DFT results

compound  space group  case  theory  calculated electronic band gap [eV]  observed
ZrGeO4  I-4m2  at 2 GPa  PBEsol  3.15  -
W2SeTe3  -  sheet  HSE06@PBE  1.69  -
orthorhombic NiTiSi  Pnma  (001) biaxial strain, ε = -1%  PBE  0.00  -
V3AlO6  Pm  -  PBE  0.00  -
Pb2Ge2Se3Te3  Cm  +4.5% uniaxial strain along [010]  LDA  0.00  -
K2SnCl6  Fm-3m  +2.4% uniaxial strain along [110]  GW (G₀W₀@PBE)  4.66  -
CaBa2TeO6  I4/m  -  PBE+U  3.11  -
zinc-blende gallium monophosphide  F-43m  -  LDA  1.38  band gap 2.26 eV (zinc blende, indirect)
wurtzite AlN  P63mc  -  HSEsol  5.37  band gap 6.28 eV (wurtzite, 300 K)
AgCu5Pb2  Amm2  -  PBEsol  0.00  -
ordered Cd0.5Zn0.5F2  -  2D sheet  PBEsol  3.93  -
HfSi4C5  I-4  -  HSE06@PBE  2.58  -